Relaxed structures from a DFT study of these cases:
- MoO2Cl2 adsorbed on a full inhibitor layer of octylphosphonic acid (bound by OctPO3H2 → PC8H18O3* + ½ H2; 5.9 per nm²) on bare Mo(110)
- the reaction MoO2Cl2 → MoOCl2* + O* at a full inhibitor layer of octylphosphonic acid (bound by OctPO3H2 → PC8H18O3* + ½ H2; 5.9 per nm²) on bare Mo(110)
- the reaction [C8H18O3P]* + MoO2Cl2 → Cl* + [C8H18O3P]MoO2Cl* at a full inhibitor layer of octylphosphonic acid (bound by OctPO3H2 → PC8H18O3* + ½ H2; 5.9 per nm²) on bare Mo(110)
- the reaction MoO2Cl2 → MoO2Cl* + Cl* at a full inhibitor layer of octylphosphonic acid (bound by OctPO3H2 → PC8H18O3* + ½ H2; 5.9 per nm²) on bare Mo(110)
- MoO2Cl2 adsorbed on a full inhibitor layer of octylphosphonic acid (bound by OctPO3H2 → PC8H18O3* + ½ H2; 5.9 per nm²), less one molecule per cell, on bare Mo(110)
- the reaction [C8H17O3P]H* + MoO2Cl2 → [C8H17O3P]MoOCl2(OH)* at a full inhibitor layer of octylphosphonic acid (bound by OctPO3H2 → PC8H18O3* + ½ H2; 5.9 per nm²), less one molecule per cell, on bare Mo(110)
- the reaction MoO2Cl2 → MoO2Cl2* (between the inhibitors) at a full inhibitor layer of octylphosphonic acid (bound by OctPO3H2 → PC8H18O3* + ½ H2; 5.9 per nm²), less one molecule per cell, on bare Mo(110)

They can include metastable forms and reference structures, such as a clean host or a free molecule. Learned potentials proposed many of the starting structures, and made any amorphous part.

A slab (C64Cl2H144Mo89O26P8), relaxed in r2SCAN+rVV10 with the first 44 atoms held:
333
Lattice="12.9631 0 0 -6.1003 11.8623 0 0 0 35" pbc="T T F"
Mo 6.482 0 6
Mo 9.15 0.539 6
Mo 11.819 1.078 6
Mo 1.525 1.618 6
Mo 4.194 2.157 6
Mo 6.863 2.696 6
Mo 9.532 3.235 6
Mo -0.762 3.774 6
Mo 1.906 4.314 6
Mo 4.575 4.853 6
Mo 7.244 5.392 6
Mo -3.05 5.931 6
Mo -0.381 6.47 6
Mo 2.288 7.01 6
Mo 4.957 7.549 6
Mo 7.625 8.088 6
Mo -2.669 8.627 6
Mo 0 9.166 6
Mo 2.669 9.706 6
Mo 5.338 10.245 6
Mo -4.957 10.784 6
Mo -2.288 11.323 6
Mo 0 0 8.223
Mo 2.669 0.539 8.223
Mo 5.338 1.078 8.223
Mo 8.007 1.618 8.223
Mo 10.676 2.157 8.223
Mo 0.381 2.696 8.223
Mo 3.05 3.235 8.223
Mo 5.719 3.774 8.223
Mo 8.388 4.314 8.223
Mo -1.906 4.853 8.223
Mo 0.763 5.392 8.223
Mo 3.431 5.931 8.223
Mo 6.1 6.47 8.223
Mo 8.769 7.01 8.223
Mo -1.525 7.549 8.223
Mo 1.144 8.088 8.223
Mo 3.813 8.627 8.223
Mo 6.482 9.166 8.223
Mo -3.813 9.706 8.223
Mo -1.144 10.245 8.223
Mo 1.525 10.784 8.223
Mo 4.194 11.323 8.223
Mo 11.814 1.086 10.446
Mo -2.675 8.62 10.437
Mo 2.667 9.701 10.44
Mo -2.282 11.332 10.438
Mo 0.392 11.854 10.427
Mo 9.161 0.542 10.466
Mo 1.527 1.616 10.462
Mo 4.182 2.151 10.47
Mo 6.864 2.713 10.456
Mo 9.532 3.247 10.453
Mo -0.755 3.774 10.46
Mo 1.894 4.317 10.462
Mo 4.579 4.847 10.468
Mo 7.239 5.393 10.462
Mo 9.913 5.924 10.454
Mo -0.386 6.472 10.452
Mo 2.291 6.999 10.464
Mo 4.959 7.544 10.501
Mo 7.615 8.09 10.451
Mo 0.006 9.164 10.453
Mo 5.338 10.229 10.466
Mo -4.962 10.798 10.461
Mo 5.331 1.036 12.514
Mo -3.832 9.735 12.489
Mo 8.08 1.573 12.583
Mo 10.642 2.201 12.626
Mo 0.342 2.667 12.649
Mo 3.033 3.204 12.57
Mo 8.335 4.257 12.615
Mo -1.913 4.928 12.625
Mo 0.723 5.418 12.638
Mo 6.061 6.458 12.61
Mo 8.809 7.007 12.606
Mo -1.599 7.614 12.57
Mo 1.168 8.115 12.636
Mo 3.766 8.609 12.636
Mo -1.062 10.256 12.584
Mo 1.461 10.808 12.585
Mo 4.223 11.286 12.606
Mo 6.862 11.845 12.577
Mo 2.698 0.534 12.731
Mo 5.79 3.739 12.654
Mo 3.462 5.838 12.678
Mo 6.554 9.175 12.743
O 7.79 0.162 14.449
O 5.582 2.276 14.412
O -1.457 8.919 14.418
O 3.066 2.014 14.543
O 6.303 7.846 14.462
O -3.503 10.892 14.468
O 6.968 10.65 14.58
O 0.743 5.509 14.741
O 3.831 8.228 14.74
O 0.137 2.522 14.837
O 10.551 2.477 14.792
O 3.252 5.265 14.819
O 8.79 6.782 14.766
O 4.095 11.351 14.836
O -2.064 5.288 14.856
O 0.948 8.33 14.874
H 9.296 3.49 14.992
O 8.647 4.264 14.993
H -2.09 11.613 15.235
P 4.397 1.872 15.305
P 9.495 5.583 15.375
H 8.525 8.299 15.401
P -4.695 10.524 15.388
P 5.121 7.857 15.456
P -0.439 8.487 15.498
H 1.97 9.401 15.491
P 2.711 11.499 15.474
H 11.261 0.193 15.599
P -1.145 2.273 15.631
P 1.939 5.224 15.625
H 4.423 5.846 15.574
H -1.061 6.389 15.568
H 1.238 3.206 15.672
O 4.546 0.377 15.783
O -4.475 9.1 15.993
O 5.07 6.428 16.098
O 2.258 10.147 16.097
O 11.8 0.821 16.196
O -0.937 7.167 16.18
O 1.756 3.817 16.284
H 1.559 0.719 16.509
H 5.692 9.902 16.488
H 4.569 3.826 16.606
H -0.144 10.576 16.584
H 9.162 1.665 16.653
H 2.435 7.259 16.701
C 4.427 2.77 16.846
H -0.861 4.303 16.768
C 8.777 0.682 16.929
C 5.299 8.954 16.859
C -0.497 9.595 16.901
C -4.705 11.554 16.856
C 2.042 6.3 17.047
H 7.71 0.811 17.144
C -1.179 3.309 17.088
H 4.259 9.154 17.144
H -1.566 9.691 17.12
H 7.312 5.31 17.214
C 9.416 5.808 17.163
H -5.73 11.533 17.225
H 3.417 2.68 17.251
H 9.358 6.893 17.304
H 10.732 3.384 17.384
H 1.009 6.475 17.357
H 6.456 2.576 17.577
H -2.607 5.493 17.615
H -2.713 11.308 17.682
H 8.358 4.038 17.821
C 8.208 5.126 17.819
H 7.125 8.297 17.8
C 5.442 2.313 17.895
H 3.882 5.555 17.909
H 1.293 8.895 17.891
H 4.431 11.726 17.894
H 5.407 1.223 18.006
H 0.675 2.62 17.959
C -3.751 11.185 17.995
C 6.072 8.43 18.063
C 0.255 9.11 18.146
C 9.501 0.115 18.153
C 2.853 5.748 18.218
C -0.347 2.834 18.276
H 5.688 7.444 18.343
H -3.888 10.131 18.26
H 2.432 4.79 18.54
H -0.188 8.171 18.496
H 2.916 11.045 18.461
H -0.759 1.899 18.668
H 0.606 11.095 18.908
H 2.235 1.248 18.958
H 9.886 2.07 18.972
H 0.037 4.842 18.951
H 6.287 10.379 18.958
H 5.136 4.06 19.11
H 3.247 7.691 19.052
C 2.092 0.192 19.223
C 5.127 2.972 19.236
C 7.962 5.627 19.239
H 7.827 6.711 19.202
C 9.507 1.098 19.317
C 5.95 9.376 19.251
C 0.231 10.131 19.279
C -0.319 3.891 19.373
C 2.862 6.718 19.388
H 1.039 0.1 19.521
H 4.098 2.714 19.523
H 4.89 9.486 19.52
H 8.479 1.278 19.648
H 7.009 5.218 19.595
H -0.804 10.304 19.592
H -1.342 4.079 19.722
H 1.832 6.902 19.717
H 10.006 5.717 19.938
H 4.033 0.022 20.13
H 7.096 2.869 20.092
H 11.371 0.422 20.155
H 1.594 3.388 20.211
H 4.738 6.113 20.245
H 7.801 8.842 20.2
H 2.095 9.512 20.159
H 9.174 4.222 20.345
C 9.041 5.309 20.265
C 6.071 2.586 20.363
C -3.114 11.71 20.406
C 10.348 0.628 20.495
H 6.074 1.495 20.485
C 6.737 8.914 20.467
C 1.062 9.696 20.483
C 0.555 3.494 20.55
C 3.692 6.224 20.562
H -3.199 10.637 20.63
H 6.424 7.898 20.738
H 3.356 5.219 20.848
H 0.254 2.499 20.902
H 0.689 8.731 20.851
H 3.858 11.533 20.864
H 10.767 2.594 21.266
H 1.42 11.672 21.258
H 2.778 1.722 21.433
H 0.813 5.469 21.386
H 6.876 10.846 21.401
H 8.572 6.975 21.534
H 3.959 8.15 21.475
C 10.386 1.634 21.638
H 5.708 4.334 21.562
C 8.699 5.892 21.632
C 1.069 10.699 21.629
C 2.667 0.654 21.657
C 5.71 3.245 21.689
C 0.497 4.47 21.718
C 6.589 9.823 21.676
C 3.624 7.146 21.768
H 1.61 0.516 21.92
H 9.36 1.828 21.974
H 4.681 2.975 21.962
H -0.544 4.574 22.046
H 7.724 5.503 21.956
H 5.532 9.878 21.966
H 0.043 10.855 21.984
H 2.577 7.261 22.076
H -2.257 6.008 22.393
H 2.96 10.068 22.448
H 12.271 1.06 22.508
H 7.679 3.129 22.542
H 4.591 0.428 22.594
H 2.402 3.953 22.57
H -4.484 9.324 22.574
C 9.733 5.611 22.711
H 5.501 6.578 22.653
C 11.226 1.183 22.824
C 6.649 2.87 22.826
H 9.863 4.527 22.82
C 1.941 10.271 22.804
C 3.533 0.3 22.858
C 1.354 4.018 22.891
C 7.421 9.37 22.867
H 6.637 1.783 22.966
C 4.447 6.665 22.953
H 10.894 0.189 23.147
H 7.14 8.345 23.14
H -2.687 11.102 23.111
H 1.065 2.996 23.166
H 4.129 5.652 23.23
H 1.567 9.32 23.206
H 8.441 0.398 23.51
H -1.46 3.135 23.672
H 3.391 2.213 23.804
H -5.438 11.302 23.791
H 1.543 5.935 23.856
H -3.703 7.301 23.949
H 4.639 8.594 23.868
C 1.996 11.304 23.922
C 11.162 2.147 24.001
H 6.331 4.641 23.998
C 3.222 1.166 24.07
C 6.315 3.555 24.144
C 1.258 4.909 24.121
C 9.368 6.217 24.06
C 7.282 10.274 24.083
C 4.34 7.582 24.163
H 2.153 1.089 24.302
H 10.114 2.271 24.298
H 0.982 11.481 24.296
H 5.287 3.305 24.43
H 0.214 4.962 24.447
H 8.386 5.84 24.369
H 6.233 10.294 24.402
H 3.29 7.656 24.466
O -1.027 9.388 24.639
H 3.935 10.775 24.736
H 0.075 1.593 24.939
H -1.596 6.35 24.877
H -3.746 9.808 24.937
H 8.293 3.458 25.021
H 3.178 4.362 24.975
H 5.105 0.793 25.086
C -2.566 5.922 25.142
H 6.239 7.052 25.07
C 2.902 10.894 25.074
C 11.982 1.7 25.202
C -4.795 9.849 25.243
C 4.034 0.812 25.304
C 7.266 3.174 25.269
C 2.126 4.41 25.269
H -2.427 4.845 25.274
C 5.182 7.122 25.344
H 7.254 2.096 25.449
H 2.592 9.94 25.505
H 11.638 0.734 25.578
H 1.826 3.405 25.575
H 7.896 8.855 25.606
H 4.866 6.135 25.691
H -2.342 11.687 25.678
H 2.889 11.635 25.875
H -1.046 2.421 26.02
H 3.871 1.527 26.113
H 2.054 5.06 26.141
H -2.863 6.341 26.104
H -4.87 10.54 26.085
H 7.003 3.671 26.204
H 5.101 7.812 26.185
Mo -0.54 9.313 26.263
Cl 0.933 7.601 26.536
O 0.198 10.757 26.729
Cl -2.312 8.897 27.622

A slab (C64Cl2H144Mo89O26P8), relaxed in r2SCAN+rVV10 with the first 44 atoms held:
333
Lattice="12.9631 0 0 -6.1003 11.8623 0 0 0 35" pbc="T T F"
Mo 6.482 0 6
Mo 9.15 0.539 6
Mo 11.819 1.078 6
Mo 1.525 1.618 6
Mo 4.194 2.157 6
Mo 6.863 2.696 6
Mo 9.532 3.235 6
Mo -0.762 3.774 6
Mo 1.906 4.314 6
Mo 4.575 4.853 6
Mo 7.244 5.392 6
Mo -3.05 5.931 6
Mo -0.381 6.47 6
Mo 2.288 7.01 6
Mo 4.957 7.549 6
Mo 7.625 8.088 6
Mo -2.669 8.627 6
Mo 0 9.166 6
Mo 2.669 9.706 6
Mo 5.338 10.245 6
Mo -4.957 10.784 6
Mo -2.288 11.323 6
Mo 0 0 8.223
Mo 2.669 0.539 8.223
Mo 5.338 1.078 8.223
Mo 8.007 1.618 8.223
Mo 10.676 2.157 8.223
Mo 0.381 2.696 8.223
Mo 3.05 3.235 8.223
Mo 5.719 3.774 8.223
Mo 8.388 4.314 8.223
Mo -1.906 4.853 8.223
Mo 0.763 5.392 8.223
Mo 3.431 5.931 8.223
Mo 6.1 6.47 8.223
Mo 8.769 7.01 8.223
Mo -1.525 7.549 8.223
Mo 1.144 8.088 8.223
Mo 3.813 8.627 8.223
Mo 6.482 9.166 8.223
Mo -3.813 9.706 8.223
Mo -1.144 10.245 8.223
Mo 1.525 10.784 8.223
Mo 4.194 11.323 8.223
Mo 11.814 1.087 10.445
Mo -2.675 8.62 10.437
Mo 2.667 9.701 10.441
Mo -2.283 11.333 10.437
Mo 0.392 11.855 10.427
Mo 9.161 0.543 10.465
Mo 1.527 1.617 10.462
Mo 4.182 2.151 10.469
Mo 6.864 2.714 10.456
Mo 9.532 3.248 10.453
Mo -0.755 3.774 10.46
Mo 1.893 4.318 10.461
Mo 4.579 4.848 10.468
Mo 7.239 5.394 10.462
Mo 9.912 5.925 10.453
Mo -0.386 6.473 10.452
Mo 2.291 6.999 10.464
Mo 4.959 7.544 10.501
Mo 7.614 8.091 10.451
Mo 0.006 9.164 10.453
Mo 5.338 10.23 10.466
Mo -4.962 10.799 10.461
Mo 5.33 1.037 12.514
Mo -3.831 9.736 12.489
Mo 8.079 1.574 12.582
Mo 10.642 2.203 12.625
Mo 0.341 2.668 12.65
Mo 3.033 3.205 12.567
Mo 8.335 4.259 12.615
Mo -1.915 4.928 12.625
Mo 0.723 5.42 12.639
Mo 6.061 6.46 12.612
Mo 8.807 7.007 12.606
Mo -1.6 7.615 12.569
Mo 1.167 8.117 12.636
Mo 3.765 8.609 12.636
Mo -1.063 10.258 12.584
Mo 1.462 10.808 12.586
Mo 4.223 11.288 12.606
Mo 6.863 11.846 12.577
Mo 2.698 0.535 12.731
Mo 5.788 3.74 12.654
Mo 3.46 5.838 12.679
Mo 6.555 9.175 12.744
O 7.789 0.17 14.446
O 5.583 2.278 14.41
O -1.459 8.922 14.416
O 3.067 2.025 14.544
O 6.301 7.851 14.466
O -3.501 10.896 14.469
O 6.97 10.653 14.581
O 0.736 5.514 14.743
O 3.831 8.246 14.742
O 0.14 2.524 14.838
O 10.554 2.479 14.79
O 3.247 5.284 14.824
O 8.788 6.784 14.766
O 4.092 11.358 14.835
O -2.067 5.289 14.854
O 0.946 8.334 14.874
H 9.293 3.493 14.994
O 8.644 4.266 14.998
H -2.089 11.625 15.241
P 4.397 1.884 15.306
P 9.494 5.586 15.376
H 8.526 8.303 15.402
P -4.692 10.529 15.389
P 5.119 7.872 15.46
P -0.441 8.493 15.496
H 1.975 9.411 15.493
P 2.709 11.509 15.473
H 11.261 0.198 15.601
P -1.143 2.277 15.63
P 1.934 5.236 15.628
H 4.415 5.864 15.583
H -1.053 6.394 15.57
H 1.24 3.215 15.674
O 4.54 0.39 15.793
O -4.472 9.104 15.994
O 5.061 6.446 16.108
O 2.253 10.158 16.099
O 11.8 0.827 16.198
O -0.941 7.174 16.18
O 1.755 3.827 16.287
H 1.567 0.724 16.506
H 5.693 9.919 16.487
H 9.157 1.679 16.646
H 4.587 3.844 16.594
H -0.15 10.584 16.576
H 2.427 7.271 16.702
C 4.433 2.792 16.842
H -0.862 4.31 16.764
C 8.772 0.696 16.924
C 5.299 8.972 16.86
C -0.503 9.604 16.896
C -4.703 11.561 16.856
C 2.033 6.312 17.049
H 7.705 0.825 17.137
C -1.18 3.316 17.085
H 4.259 9.174 17.144
H -1.572 9.701 17.111
H 3.421 2.717 17.244
H 7.311 5.336 17.216
C 9.418 5.816 17.163
H -5.73 11.546 17.22
H 9.369 6.902 17.3
H 10.73 3.392 17.378
H 0.999 6.488 17.357
H 6.457 2.583 17.584
H -2.608 5.494 17.617
H -2.717 11.303 17.693
H 8.345 4.058 17.83
C 8.204 5.147 17.822
H 7.124 8.321 17.806
C 5.439 2.332 17.899
H 3.87 5.568 17.915
H 1.283 8.905 17.894
H 4.424 11.745 17.897
H 5.392 1.243 18.016
H 0.671 2.63 17.964
C -3.758 11.191 18.001
C 6.071 8.452 18.067
C 0.244 9.124 18.145
C 9.494 0.134 18.153
C 2.842 5.764 18.223
C -0.353 2.844 18.277
H 5.688 7.467 18.348
H -3.906 10.141 18.273
H 2.419 4.809 18.549
H -0.202 8.189 18.499
H 2.909 11.065 18.462
H -0.765 1.91 18.67
H 0.027 4.855 18.946
H 0.602 11.112 18.897
H 2.25 1.261 18.951
H 9.877 2.091 18.967
H 3.241 7.71 19.047
H 6.284 10.403 18.959
H 5.143 4.09 19.101
C 2.088 0.21 19.222
C 5.123 3.002 19.233
C 7.96 5.657 19.239
H 7.837 6.742 19.198
C 9.496 1.121 19.313
C 5.945 9.401 19.253
C 0.22 10.152 19.272
C -0.331 3.905 19.369
C 2.852 6.741 19.388
H 1.03 0.138 19.509
H 4.091 2.756 19.517
H 4.885 9.512 19.517
H 8.466 1.303 19.639
H 7.001 5.26 19.595
H -0.815 10.332 19.578
H -1.356 4.093 19.713
H 1.822 6.93 19.713
H 10.002 5.731 19.948
H 7.086 2.89 20.103
H 4.015 0.01 20.152
H 11.356 0.446 20.161
H 1.578 3.403 20.219
H 7.792 8.866 20.21
H 2.076 9.527 20.166
C 9.032 5.333 20.271
H 4.724 6.136 20.253
C 6.058 2.615 20.369
H 9.154 4.244 20.356
C -3.138 11.721 20.418
C 10.331 0.653 20.496
H 6.053 1.524 20.494
C 6.728 8.941 20.472
C 1.042 9.719 20.483
C 0.537 3.514 20.553
C 3.677 6.251 20.566
H 6.412 7.926 20.745
H -3.246 10.652 20.651
H 0.233 2.521 20.909
H 3.338 5.248 20.857
H 0.661 8.76 20.856
H 3.839 11.559 20.865
H 1.409 11.698 21.248
H 10.746 2.62 21.267
H 2.783 1.746 21.426
H 0.796 5.492 21.378
H 6.873 10.873 21.404
H 8.574 7.008 21.532
H 3.949 8.179 21.472
C 10.362 1.66 21.637
H 5.7 4.369 21.56
C 8.687 5.924 21.635
C 1.049 10.73 21.623
C 2.646 0.683 21.657
C 5.692 3.28 21.69
C 0.476 4.496 21.714
C 6.578 9.853 21.679
C 3.606 7.179 21.768
H 1.583 0.571 21.909
H 9.335 1.855 21.969
H 4.66 3.018 21.956
H -0.566 4.605 22.036
H 7.704 5.548 21.951
H 5.518 9.916 21.961
H 0.023 10.894 21.971
H 2.558 7.301 22.069
H -2.274 6.017 22.414
H 12.243 1.088 22.518
H 2.933 10.095 22.457
H 4.554 0.421 22.618
H 7.654 3.153 22.557
H 2.375 3.975 22.578
H -4.506 9.341 22.591
C 9.708 5.633 22.723
H 5.475 6.603 22.668
C 11.197 1.21 22.828
C 6.621 2.901 22.834
H 9.823 4.547 22.836
C 1.912 10.302 22.805
C 3.491 0.321 22.871
C 1.325 4.048 22.894
C 7.397 9.396 22.877
H 6.601 1.814 22.975
C 4.419 6.698 22.96
H 10.864 0.216 23.149
H 7.107 8.374 23.149
H -2.756 11.128 23.132
H 1.029 3.029 23.174
H 4.093 5.688 23.239
H 1.533 9.354 23.207
H 8.409 0.431 23.508
H -1.496 3.163 23.679
H 3.378 2.246 23.797
H 1.526 5.968 23.849
H -5.447 11.328 23.798
H 4.622 8.629 23.87
C 1.963 11.338 23.92
C 11.126 2.174 24.005
H 6.304 4.675 24.002
H -3.721 7.332 23.952
C 3.186 1.204 24.072
C 6.281 3.59 24.149
C 1.23 4.947 24.118
C 9.337 6.247 24.068
C 7.257 10.304 24.089
C 4.31 7.621 24.165
H 2.114 1.151 24.295
H 10.076 2.296 24.297
H 0.947 11.515 24.291
H 5.251 3.344 24.429
H 0.184 5.012 24.436
H 8.348 5.882 24.368
H 6.205 10.338 24.397
H 3.257 7.707 24.458
O -1.079 9.424 24.64
H 3.9 10.813 24.743
H -1.633 6.364 24.904
H 0.035 1.624 24.952
H 8.254 3.485 25.04
H 3.138 4.384 24.987
H -3.786 9.817 24.965
H 5.053 0.811 25.11
H 6.194 7.073 25.093
C 2.865 10.931 25.077
C 11.941 1.727 25.21
C -2.61 5.944 25.159
C 3.981 0.847 25.316
C 7.224 3.205 25.28
C 2.084 4.445 25.274
H -2.482 4.866 25.294
C -4.838 9.869 25.259
C 5.135 7.156 25.356
H 7.206 2.126 25.46
H 2.555 9.977 25.508
H 11.598 0.759 25.582
H 1.772 3.445 25.583
H 7.839 8.877 25.617
H 4.804 6.173 25.703
H -2.414 11.729 25.695
H 2.848 11.673 25.876
H -1.094 2.446 26.028
H 3.82 1.571 26.118
H 2.014 5.1 26.142
H -2.913 6.367 26.118
H -4.916 10.56 26.1
H 6.956 3.702 26.213
H 5.053 7.85 26.194
Mo -0.581 9.351 26.261
Cl 0.899 7.643 26.524
O 0.158 10.798 26.721
Cl -2.341 8.93 27.634
